Computed values

r2SCAN meta-GGA predicts that NSc (space group Fm-3m, #225) (tensile axis ∥ [111], all other σij = 0) has a small-strain Young's modulus of 422 GPa.